Simulation summary

r2SCAN with HSE06 band edges gives the O_F defect in LiSbF6 (R-3) a unpaired electrons (charge +1) of 2, a unpaired electrons (charge 0) of 1 and a unpaired electrons (charge -1) of 0.00.
HSE06 predicts that the F_Se defect in SrCuSeF (P4/nmm) has a transition level above valence band (+1/-1) of 1.14 eV and a transition level below conduction band (+1/-1) of 1.34 eV.
DD-RSH-CAM predicts that the Al_Zn defect in Li2ZnSnSe4 (Pc) has a transition level above valence band (+1/-1) of 2.63 eV and a transition level below conduction band (+1/-1) of 0.63 eV.
r2SCAN+rVV10 predicts that LuPS4 (P21/c) has a nearest neighbours (P–S) of 2.00 Å and a nearest neighbours (Lu–S) of 2.66 Å.